Crystal & Space group & Functional & Energy width ΔE of the hyperbolic window [eV] & avg. Im ε_inter for λ from 800 to 2500 nm \\
\hline
SrRhGeSi2 & I4mm & DFT (r2SCAN) & 0.00 & 50 \\